r2SCAN meta-GGA gives the bound Ar–vacancy pair, with the vacancy on the Al site, in nickel monoaluminide (space group Pm-3m) (remark: not checked against measurements; the small cell strains the interstitial, raising its energy; the lone vacancy reconstructs, with one Ni atom moved from its own site to a site of Al) a base-10 logarithm of the number of vacancies per host atom needed to bind half of the argon atoms at 100 °C of -73.8, a base-10 logarithm of the number of vacancies per host atom needed to bind half of the argon atoms at 400 °C of -40.4 and a base-10 logarithm of the number of vacancies per host atom needed to bind half of the argon atoms at 800 °C of -24.9.